Calculated properties

[ωB97M-V//ωB97X-D3(BJ)] product complex of the gas-phase ligand exchange Pt(acac)2 + BH3 → PtH(acac) + BH2OC(CH3)(CHC(CH3)(O)), singlet; acac: acetylacetonate (remark: not checked against measurements): enthalpy at 298 K relative to the separated reactants = -161.8 kJ/mol
[r2SCAN+rVV10] single In atom on S-deficient freestanding monolayer 1T-ZrS2, with a closest pair of S atoms removed from the top and bottom surfaces, where it lands (remark: this method missed its lab check): distance from the sheet's mid-plane = 2.85 Å
[HSE06 on r2SCAN geometries] In2O3 in the amorphous phase, O atom (bonded to 4 In at 2.10 to 2.24 Å), defect-free, quenched sample 2 (remark: such values missed their lab check; a learned potential made the glass): quadrupole coupling C_Q of ¹⁷O = -2.75 MHz
[HSE06-D3(BJ)//r2SCAN+rVV10] α-cristobalite SiO2(101) surface with 4.9 single silanols/nm², etch step (*O)SiF3 + MeOH(g) → *OH + SiF3(OCH3)(g) (MeOH breaking the last Si-O back bond; once the site has reacted with 2 HF), 1.63 nm² cell: theoretical gap of the thin slab with its surface states (before the step) = 7.73 eV, highest occupied level of the slab (before the step, relative to vacuum) = -9.20 eV, lowest unoccupied level of the slab (before the step, relative to vacuum) = -1.47 eV, theoretical gap of the thin slab with its surface states (after the step, with any gaseous product gone) = 7.50 eV, highest occupied level of the slab (after the step, with any gaseous product gone, relative to vacuum) = -8.89 eV, lowest unoccupied level of the slab (after the step, with any gaseous product gone, relative to vacuum) = -1.39 eV
[r2SCAN+rVV10] freestanding (110)-oriented tetragonal ZrO2 (P42/nmc) thin film with a thickness of 6 cation layers, indexed on a 3.6 × 3.6 × 5.2 Å cell, with 4 H2O taken up on each face per 26 Å² cell (remark: not checked against measurements): mean bond length in cation layer 1 (counted from the surface, mean of both faces) = 2.203 Å, mean bond length in cation layer 2 (counted from the surface, mean of both faces) = 2.137 Å, mean bond length in cation layer 3 (counted from the surface, mean of both faces) = 2.162 Å
[r²SCAN] amorphous oxide with a metal composition of In:Ga:Zn = 1:3:2, Ga atom (bonded to 4 O; 3.61 Å from the defect) at interstitial H (charge +1; as a hydroxyl; nearest metals Ga at 2.3 Å, Zn at 2.4 Å, Ga at 3.3 Å, Zn at 3.3 Å and Zn at 3.4 Å) (remark: such values missed their lab check; a learned potential made the glass): quadrupole coupling C_Q of ⁷¹Ga = -17.8 MHz, field-gradient asymmetry η = 0.82
[ωB97M-V//ωB97X-D3(BJ)] gaseous Ga(SH)3, name: tris(sulfanyl)gallium: S 3p share of the extra electron's orbital in the relaxed anion = 38 %, Ga 4s share of the extra electron's orbital in the relaxed anion = 29 %, Ga 4p share of the extra electron's orbital in the relaxed anion = 25 %, share of the extra electron's orbital in the relaxed anion that lies outside the free atoms' occupied shells = 9 %, root-mean-square radius of the extra electron's orbital in the relaxed anion = 2.3 Å
[scalar-relativistic r2SCAN] an isolated pair of neutral Li and K atoms, lowest electronic state found: energy of the next electron configuration found above the lowest (0.8 Å apart) = 0.82 eV, energy of the next electron configuration found above the lowest (0.9 Å apart) = 0.99 eV, energy of the next electron configuration found above the lowest (1 Å apart) = 0.94 eV, energy of the next electron configuration found above the lowest (1.1 Å apart) = 0.81 eV, energy of the next electron configuration found above the lowest (1.2 Å apart) = 0.68 eV, energy of the next electron configuration found above the lowest (1.3 Å apart) = 0.56 eV
[ωB97M-V/SMD//B3LYP-D4 with 12 explicit outer waters] aqueous [Cu(C2H7NO)(H2O)4]²⁺, octahedral, doublet, ligand bound by 1 alcohol OH and 1 amine N, protonated at coordinated alcohol O; ligand, in any protonation state: ethanolamine: total intrinsic atomic orbital charge on the outer waters = 0.46 e
[LDA] anatase TiO2 co-doped with 4 In and 4 Ta on Ti sites per 8 formula units, lowest arrangement found, stress-free, space group P2/c, the ideal anatase cell's axes a ≤ b (remark: the same calculation in PBEsol on the r2SCAN+rVV10 structure missed its lab check): optical permittivity along a = 4.37, optical permittivity along b = 4.37, optical permittivity along c = 4.39
[r2SCAN+rVV10 on rescaled r2SCAN geometries] CuAl2 [I4/mcm], Cl at a vacancy trap on the Al sublattice (remark: not checked against measurements): log10 of the vacancies per host atom needed to trap half of the Cl (100 °C) = -22.5, log10 of the vacancies per host atom needed to trap half of the Cl (400 °C) = -12.9, log10 of the vacancies per host atom needed to trap half of the Cl (800 °C) = -8.5
[ωB97M-V/SMD//B3LYP-D4] Zr–O bond cleavage in Zr(OH)3-OZr(OH)3 (a cluster model of ZrO2) by H3PO4 in aqueous solution, 3 further explicit waters, etchant at 1 mol/L, a path on which the metal first binds the new group (remark: this method missed its lab check; includes the metal's uptake of water; the metal may hold too few waters; forms with a further bridge, which can be much lower, were left out): electronic energy of the reactant complex relative to the separated reactants = -169.9 kJ/mol, electronic energy of the first transition state relative to the separated reactants (Zr-O forms) = -158.8 kJ/mol, electronic energy of the first intermediate relative to the separated reactants (with the bond whole and a new group other than water on the metal) = -209.2 kJ/mol, electronic energy of the second transition state relative to the separated reactants (Zr-O forms) = -166.4 kJ/mol, electronic energy of the second intermediate relative to the separated reactants (with the bond whole and a new group other than water on the metal) = -205.3 kJ/mol, electronic energy of the third transition state relative to the separated reactants (2 H transfers) = -157.6 kJ/mol